Calculated properties

crystal, symmetry, system, functional, remark, result
zinc-blende GaAs, F-43m, "S on As's site next to interstitial H, charge 0, C3v symmetry, local vibrational mode: the highest of 4, mainly a stretch of Ga-H", DFT (r2SCAN), -, "harmonic wavenumber 1728 cm-1; harmonic wavenumber (64-site cell, one k-point) 1730 cm-1; harmonic wavenumber (D in place of the defect's H) 1228 cm-1"
pristine Mo(110) slab, -, "band of the antisymmetric deformation of CH3 bonded to Ga (2 modes per cell) at the reacting site after the step GaMe3 → GaMe2* + Me*, 1.1 nm² supercell", r2SCAN+rVV10, such values missed their lab check in r2SCAN+rVV10; the product may have lower forms, harmonic wavenumber (intensity-weighted mean) 1433 cm-1; harmonic wavenumber with D in place of H 1038 cm-1
H/Si0.5Ge0.5(001)-(2×1) (covered except at the reacting site), -, "band of the antisymmetric deformation of GeH3 bonded to Si (4 modes per cell) at the reacting site after the step Ge2H6(g) → GeH3* + GeH3* (at the two atoms of one dimer (bare Si and bare Si)), 2.5 nm² supercell", rev-vdW-DF2, the product may have lower forms, harmonic wavenumber (intensity-weighted mean) 847 cm-1
α-cristobalite SiO2(101) with 4.9 single silanols per nm², -, "band of the C-C stretch of CH bonded to two C and Ru (mixed with the bend of CH bonded to two C and Ru; the higher in wavenumber of 2 such; 2 modes per cell) at the reacting site after the step O-H* + RuCpEt(CO)2 → O-Ru(C5H5)(CO)2* + C2H6, 1.6 nm² cell", rev-vdW-DF2, such values missed their lab check in r2SCAN+rVV10; the product may have lower forms, harmonic wavenumber (intensity-weighted mean) 1346 cm-1
amorphous Si3N4 with 4.3 NH2 and 4.3 NH per nm², -, "band of the scissor of NH2 bonded to Si (mixed with the scissor of NH2 bonded to Hf and Si; 3 modes per cell) at the reacting site after the step N-H* + HfCl4 → N-HfCl3* + HCl, 1.2 nm² cell", rev-vdW-DF2, "such values missed their lab check in r2SCAN+rVV10; one small patch, and a learned potential made the glass; the product may have lower forms", harmonic wavenumber (intensity-weighted mean) 1491 cm-1
bare GaN(10-10), -, "band of the rock of CH3 bonded to N (mixed with the antisymmetric deformation of CH3 bonded to N; the highest in wavenumber of 3 such; 4 modes per cell) at the reacting site after the step Hf(NMe2)4 → Hf(NMe2)3* + NMe2*, 1.0 nm² cell", r2SCAN+rVV10, the product may have lower forms, harmonic wavenumber (intensity-weighted mean) 1261 cm-1; harmonic wavenumber with D in place of H 1184 cm-1
otherwise H-covered Si(001)-2×1, -, "band of the Si-Cl stretch of Cl bonded to Si (one mode per cell) at the reacting site before the step Cl* + H* → HCl(g) (with one atom from each of two neighbouring top atoms that aren't dimerised (SiH-Cl and GeH-H); each site atom also has an outer H), 2.4 nm² cell", r2SCAN+rVV10, -, harmonic wavenumber 532 cm-1; harmonic wavenumber with D in place of H 525 cm-1
hydroxylated (-111) face of monoclinic-phase HfO2 with singly coordinated OH at 2.3 nm⁻² and bridging OH at 2.3 nm⁻², -, "band of the bend of OH bonded to Hf (one mode per cell) at the reacting site before the step O-H* + O-MoO2Cl* → (O)2MoO2* + HCl (earlier: MoO2Cl2 binds at O-H and loses Cl as HCl), 1.3 nm² supercell", rev-vdW-DF2, "such values missed their lab check in r2SCAN+rVV10; other bonds also changed, which the equation doesn't show", harmonic wavenumber 671 cm-1
4H-SiC, -, "defect pair of carbon on the silicon site and vanadium at the silicon position, 4H polytype, charge +1, Cs symmetry, local vibrational mode: the 3rd highest of 6 found about its light atoms, in a phonon gap", HSE06 at r2SCAN's lattice, "its lab check passed, but had no case like this; the defect has a further local mode, which wasn't calculated", harmonic wavenumber 729 cm-1
"hydroxylated α-Al2O3(0001), with 15.3 bridging OH per nm²", -, "band of the rock of SiH2 bonded to Cl and O (mixed with the antisymmetric Al-O stretch of O bonded to two Al and Si; one mode per cell) at the reacting site after the step O-H* + SiH2Cl2 → O-SiH2Cl* + HCl, 1.4 nm² cell", DFT (PBEsol), such values missed their lab check in r2SCAN+rVV10; the product may have lower forms, harmonic wavenumber 652 cm-1
monoclinic ZrO2, #14, "carbon–hafnium defect pair (C_O–Hf_Zr), charge +4, at a 3-fold site of O, C1 symmetry, local vibrational mode: the 3rd highest of 3", DFT (r2SCAN), "its lab check passed, but had no case like this; the structure may be metastable in r2SCAN; may lie within the host's longitudinal optical band", harmonic wavenumber 853 cm-1; harmonic wavenumber (¹³C in place of ¹²C at the defect's C) 848 cm-1
bare Al(111), -, "band of the skeletal bend at C bonded to Mo and O (mixed with the skeletal bend at Mo bonded to three Al and five C; the 3rd highest in wavenumber of 4 such; 2 modes per cell) at the reacting site after the step Mo(CO)6 → Mo(CO)5* + CO*, 1.1 nm² cell", r2SCAN+rVV10, such values missed their lab check in r2SCAN+rVV10; the product may have lower forms, harmonic wavenumber (intensity-weighted mean) 375 cm-1